{"compound": "B3AlAs2Bi2", "space_group": "Cm", "method": "PET-OMat-S (machine-learned potential)", "formation energy per atom [eV atom⁻¹]": 0.46}
{"compound": "orthorhombic Ta2AlGe", "space_group": "Immm", "method": "PET-OMAD-S (machine-learned potential)", "formation energy per atom [eV atom⁻¹]": -0.15}
{"compound": "In5AlN3Sb3", "space_group": "Pm", "method": "PET-OMAD-S (machine-learned potential)", "formation energy per atom [eV atom⁻¹]": 0.05}
{"compound": "NaLaAl2As2", "space_group": "Pm", "method": "GGA-PBE", "formation energy per atom [eV atom⁻¹]": -0.48}
{"compound": "rhombohedral HgZnAsBr", "space_group": "R3m", "method": "GGA-PBEsol", "formation energy per atom [eV atom⁻¹]": -0.21}
{"compound": "trigonal Ag5Hg", "space_group": "P3m1", "method": "GGA-PBE", "formation energy per atom [eV atom⁻¹]": 0.04}
{"compound": "trigonal BaSr2MgGe2O8", "space_group": "P-3m1", "method": "SevenNet-0+D3(BJ) (machine-learned potential)", "formation energy per atom [eV atom⁻¹]": -2.61}
{"compound": "trigonal FeCoMn", "space_group": "P3m1", "method": "GGA-PBEsol", "remark": "doubtful", "formation energy per atom [eV atom⁻¹]": 0.03}
{"compound": "trigonal Ba3ZrHf2O9", "space_group": "P-3m1", "method": "GGA-PBEsol", "remark": "doubtful: it includes the strain energy of another functional's geometry", "formation energy per atom [eV atom⁻¹]": -3.45}
{"compound": "orthorhombic LaPd", "space_group": "Cmcm", "method": "PW91", "remark": "doubtful: it includes the strain energy of another functional's geometry", "formation energy per atom [eV atom⁻¹]": -0.82, "observed": "formation enthalpy = -150 kJ/mol (298 K, high temperature calorimetry)"}
{"compound": "RhRu2", "space_group": "P-3m1", "method": "MACE-MPA-0 (machine-learned potential)", "formation energy per atom [eV atom⁻¹]": 0.07}
{"compound": "KWN2F", "space_group": "P4/mmm", "method": "GGA-PBEsol", "formation energy per atom [eV atom⁻¹]": -0.91}